Calculated properties

Within GGA-PBE, indium antimonide (space group Pmmn) is found to have a maximum distance from Sb to its first-shell neighbors of 3.267 Å.
Within GGA-PBE, BiSbO4 (space group Cmmm) (+2.4% uniaxial strain along [010]) is found to have a maximum distance from Sb to its first-shell neighbors of 2.103 Å and an average lateral strain of -0.223 %.
Within PBE+D3(BJ), antimony sulfoiodide (space group Pnma) (+2.25% uniaxial strain parallel to [001]) is found to have a maximum distance from Sb to its first-shell neighbors of 2.686 Å and an average lateral strain of -0.468 %.
Within GGA-PBEsol, Al3As2Sb (space group Imm2) is found to have a maximum distance from Sb to its first-shell neighbors of 2.657 Å.
Within GGA-PBEsol, Bi2Sb (space group C2/m) (+2% uniaxial strain parallel to [001]) is found to have a maximum distance from Sb to its first-shell neighbors of 3.366 Å and an average lateral strain of -1.000 %.
Within GGA-PBE, In2GaAsSb2 (space group Imm2) (+0.75% uniaxial strain parallel to [010]) is found to have a maximum distance from Sb to its first-shell neighbors of 2.878 Å and an average lateral strain of -0.189 %.
Within GGA-PBE, Al4As3Sb (space group Pmm2) is found to have a maximum distance from Sb to its first-shell neighbors of 2.662 Å.
Au4In7Sb (space group Amm2) (pressure: 1 GPa) was studied in GGA-PBEsol, where its maximum distance from Sb to its first-shell neighbors equals 2.841 Å and its relative volume change equals -1.295 %.